scission of SiHF2* into SiHF* and F* on the (011) face of IrSi terminated by Si (axes b < a < c)
functional: harmonic transition-state theory on rev-vdW-DF2
remark: this method missed its lab check on barriers; the saddle has no imaginary mode on a rigid slab; the barrier may be far too high, as the path may not begin at the reactant's lowest pose
log10 of the forward rate constant in s⁻¹ at 200 °C: 8.8
log10 of the forward rate constant in s⁻¹ at 300 °C: 9.5
log10 of the forward rate constant in s⁻¹ at 400 °C: 9.9
log10(k_rev/s⁻¹) at 300 °C, per site at unit coverages: 7.4

bond scission of adsorbed AlH3I that gives AlH3* and I* on copper (111)
functional: harmonic transition-state theory on rev-vdW-DF2
remark: this method missed its lab check on barriers; a bond is so stretched that an adsorbate may be little more than its pieces
log10 of the forward rate constant in s⁻¹ at 200 °C: 11.1
log10 of the forward rate constant in s⁻¹ at 300 °C: 11.4
log10 of the forward rate constant in s⁻¹ at 400 °C: 11.6

the reaction CH3CO* → CH3* + CO* on Ru(10-15)
functional: harmonic transition-state theory on rev-vdW-DF2
remark: this method missed its lab check on barriers
log10 of the forward rate constant in s⁻¹ at 200 °C: 6.5
log10 of the forward rate constant in s⁻¹ at 300 °C: 7.8
log10 of the forward rate constant in s⁻¹ at 400 °C: 8.8
log10(k_rev/s⁻¹) at 300 °C, per site at unit coverages: 0.5

decomposition of adsorbed Ta(NH3)Br4 to adsorbed Ta(NH3)Br3 and adsorbed Br on the nitrogen-terminated (10-11) face of ε-TaN
functional: harmonic transition-state theory on RPBE//rev-vdW-DF2
log10 of the forward rate constant in s⁻¹ at 200 °C: 12.3
log10 of the forward rate constant in s⁻¹ at 300 °C: 12.3
log10 of the forward rate constant in s⁻¹ at 400 °C: 12.3
log10(k_rev/s⁻¹) at 300 °C, per site at unit coverages: 1.7

the reaction ZrI2* + H* → ZrI* + HI* on Si-terminated ZrSi2(021) (axes c < a < b)
functional: harmonic transition-state theory on r²SCAN+rVV10//rev-vdW-DF2
remark: the same calculation in rev-vdW-DF2 missed its lab check on barriers; probably too high; only an estimate, as no saddle converged
log10(k_f/s⁻¹) at 200 °C, per site at unit coverages: -12.6
log10(k_f/s⁻¹) at 300 °C, per site at unit coverages: -7.9
log10(k_f/s⁻¹) at 400 °C, per site at unit coverages: -4.5
log10(k_rev/s⁻¹) at 300 °C, per site at unit coverages: 10.6

dissociation of SiBr3N(CH3)2* into SiBr2N(CH3)2* and Br* on the Si-terminated TiSi(210) surface (lattice parameters b < c < a)
functional: harmonic transition-state theory on optB88-vdW//rev-vdW-DF2
remark: the same calculation in rev-vdW-DF2 missed its lab check on barriers; the saddle is mainly another motion than the bond's breaking
log10 of the forward rate constant in s⁻¹ at 200 °C: 7.9
log10 of the forward rate constant in s⁻¹ at 300 °C: 8.5
log10 of the forward rate constant in s⁻¹ at 400 °C: 8.9
log10(k_rev/s⁻¹) at 300 °C, per site at unit coverages: -6.7
base-10 logarithm of the reactive sticking coefficient at 300 °C: -0.2

surface reaction CCHCHCHCHC_ads → CHCHCHC_ads + CHC_ads over Mo(110)
functional: harmonic transition-state theory on optB88-vdW//rev-vdW-DF2
remark: the same calculation in rev-vdW-DF2 missed its lab check on barriers
log10 of the forward rate constant in s⁻¹ at 200 °C: 7.6
log10 of the forward rate constant in s⁻¹ at 300 °C: 8.6
log10 of the forward rate constant in s⁻¹ at 400 °C: 9.3
log10(k_rev/s⁻¹) at 300 °C, per site at unit coverages: 0.0

the reaction Al(CH3)3Br* → Al(CH3)3* + Br* on Al/Sc-terminated Al3Sc(111)
functional: harmonic transition-state theory on RPBE//rev-vdW-DF2
remark: an adsorbate has partly split
log10 of the forward rate constant in s⁻¹ at 200 °C: 11.3
log10 of the forward rate constant in s⁻¹ at 300 °C: 11.5
log10 of the forward rate constant in s⁻¹ at 400 °C: 11.6